Calculated properties

According to r2SCAN meta-GGA, glassy Zr₇₇Ti₁₆B₇ (remark: a learned potential made the glass; some cells are partly ordered; this method failed its lab check) has a total thermal conductivity k (600 K) of 10.1 W/(m·K).

According to r2SCAN meta-GGA, glassy Ti₅₈Ca₂₄Si₁₂W₆ (remark: a learned potential made the glass; the alloy has partly unmixed; this method failed its lab check) has a total thermal conductivity k (600 K) of 6.76 W/(m·K).

According to r2SCAN meta-GGA, amorphous Cu25Nb18.8Ni18.8Ti18.8Zr18.8 (remark: a learned potential made the glass; this method failed its lab check) has a total thermal conductivity k (600 K) of 10.2 W/(m·K).

At the r2SCAN meta-GGA level, glassy Zr₇₃Si₂₇ (remark: a learned potential made the glass; this method failed its lab check) shows a total thermal conductivity k (100 K) of 1.80 W/(m·K), a total thermal conductivity k (150 K) of 2.54 W/(m·K), a total thermal conductivity k (200 K) of 3.24 W/(m·K), a total thermal conductivity k (250 K) of 3.93 W/(m·K), a total thermal conductivity k (400 K) of 5.98 W/(m·K) and a total thermal conductivity k (500 K) of 7.35 W/(m·K).

At the r2SCAN meta-GGA level, N₃₀Si₂₀W₅₀ glass (remark: a learned potential made the glass; this method failed its lab check) shows a total thermal conductivity k (600 K) of 5.73 W/(m·K).

At the r2SCAN meta-GGA level, glassy Ni₆₆Hf₂₈Si₆ (remark: a learned potential made the glass; this method failed its lab check) shows a total thermal conductivity k (100 K) of 1.88 W/(m·K), a total thermal conductivity k (150 K) of 2.68 W/(m·K), a total thermal conductivity k (200 K) of 3.47 W/(m·K), a total thermal conductivity k (250 K) of 4.25 W/(m·K), a total thermal conductivity k (400 K) of 6.61 W/(m·K) and a total thermal conductivity k (500 K) of 8.18 W/(m·K).

At the r2SCAN meta-GGA level, glassy P₁₀Si₂₀W₇₀ (remark: a learned potential made the glass; this method failed its lab check) shows a total thermal conductivity k (600 K) of 9.08 W/(m·K).

At the r2SCAN meta-GGA level, amorphous W41N33Al13Ir13 (remark: a learned potential made the glass; this method failed its lab check) shows a total thermal conductivity k (600 K) of 5.00 W/(m·K).

At the r2SCAN meta-GGA level, amorphous Ca70Zr20Mg10 (remark: a learned potential made the glass; the alloy has partly unmixed; this method failed its lab check) shows a total thermal conductivity k (600 K) of 13.3 W/(m·K).

According to r2SCAN meta-GGA, glassy Ti₅₅La₂₇Nb₁₈ (remark: a learned potential made the glass; the alloy has partly unmixed; this method failed its lab check) has a total thermal conductivity k (100 K) of 1.93 W/(m·K), a total thermal conductivity k (150 K) of 2.78 W/(m·K), a total thermal conductivity k (200 K) of 3.60 W/(m·K), a total thermal conductivity k (250 K) of 4.41 W/(m·K), a total thermal conductivity k (400 K) of 6.88 W/(m·K) and a total thermal conductivity k (500 K) of 8.56 W/(m·K).

According to r2SCAN meta-GGA, glassy W₆₄Ni₃₆ (remark: a learned potential made the glass; some cells are partly ordered; this method failed its lab check) has a total thermal conductivity k (100 K) of 2.22 W/(m·K), a total thermal conductivity k (150 K) of 3.17 W/(m·K), a total thermal conductivity k (200 K) of 4.08 W/(m·K), a total thermal conductivity k (250 K) of 4.98 W/(m·K), a total thermal conductivity k (400 K) of 7.67 W/(m·K) and a total thermal conductivity k (500 K) of 9.48 W/(m·K).

At the r2SCAN meta-GGA level, glassy W₅₀B₂₆Ta₂₄ (remark: a learned potential made the glass; this method failed its lab check) shows a total thermal conductivity k (100 K) of 1.84 W/(m·K), a total thermal conductivity k (150 K) of 2.61 W/(m·K), a total thermal conductivity k (200 K) of 3.36 W/(m·K), a total thermal conductivity k (250 K) of 4.09 W/(m·K), a total thermal conductivity k (400 K) of 6.26 W/(m·K) and a total thermal conductivity k (500 K) of 7.72 W/(m·K).